Compound & Space group & System & Functional & Result & experiment \\
\hline
Ca2NiIrI & P-6m2 & - & DFT-r2SCAN & ΔHf -0.83 eV/atom & - \\
tetragonal SrMn2Sb2 (strontium manganese antimonide) & #109 & - & DFT-HSE06 & computed energy gap 1.12 eV & - \\
hexagonal Y2ScH3Te3 & #194 & - & r2SCAN+rVV10 & volume 18.6 Å³/atom & - \\
triclinic Mn2Fe5O12 (manganese iron oxide) & #1 & - & r2SCAN+U & ΔHf -1.62 eV/atom & - \\
tetragonal Mn-Ru-Pd compound Mn4RuPd3 & #139 & double counting: fixed, kelvin: 600 & PBEsol+DMFT at 600 K with a fixed double counting, paramagnetic & energy gap from paramagnetic DMFT 0.0 eV; DMFT long-time local moment along one axis in the paramagnetic state, maximum over sites 3.8 μ_B; largest equal-time local moment ⟨m_z²⟩^(1/2) from dynamical mean-field theory (DMFT) 3.94 μ_B & - \\
rhombohedral Sr2TeS & #166 & - & DD-r2SCANH with spin-orbit coupling & DD-r2SCANH minimum direct gap minus fundamental gap 0.89 eV & - \\
monoclinic CaEuH4 (calcium europium hydride) & #11 & - & DFT-PBE & magnetic moment per atom 1.17 μB per atom & - \\
ScOsC2 & Cmcm & - & DFT-r2SCAN & D_calc 9.02 g/cm^3; formation energy ΔEcp relative to the most competing phases 245 meV/atom; cohesive energy 6.98 eV/atom; density of states at the Fermi energy 0.44 per eV per atom & - \\
triclinic Mn2MoF7 (manganese molybdenum fluoride) & #1 & - & the learned potential PET-OMATPES, at its own relaxed structure and not DFT's & V0 (MLIP-relaxed structure) 15.35 Å³/atom; MLFF-predicted E_form after MLFF relaxation -2.706 eV/atom; ML-potential decomposition energy (negative if stable, all structures relaxed with the same potential) 87 meV/atom & - \\
cubic Sr(N3)2 & #227 & - & DFT-r2SCAN & ΔHf -0.06 eV/atom & Sr(N3)2 (Fddd): formation enthalpy 1.7 kcal/mol \\
orthorhombic Ti-Nb compound TiNb & #65 & - & DFT-r2SCAN & computed energy gap 0.00 eV & - \\
monoclinic AgPd2Br5 (silver palladium bromide) & #15 & - & DFT-HSE06 & computed lowest direct bandgap 1.70 eV & - \\
monoclinic Fe2AsS3 & #4 & - & DFT-r2SCAN & magnetic moment per atom 0.17 μB per atom & - \\
MoMnP & Pnma & double counting: fixed, kelvin: 600 & PBEsol+DMFT at 600 K with a fixed double counting, paramagnetic & energy gap from paramagnetic DMFT 0.0 eV; DMFT mass renormalization 2.2; DMFT Sommerfeld coefficient per mole of formula units 18.5 mJ/(mol K²); DMFT long-time local moment along one axis in the paramagnetic state, maximum over sites 1.1 μ_B; largest equal-time local moment ⟨m_z²⟩^(1/2) from dynamical mean-field theory (DMFT) 2.25 μ_B & - \\
GaF3·2H2O & C2/m & - & r2SCAN+rVV10 & computed energy gap 6.14 eV & - \\
CoWCl5 & Cmme & - & r2SCAN+U+rVV10 & D_calc 3.83 g/cm^3; formation energy ΔEcp relative to the most competing phases 77 meV/atom & - \\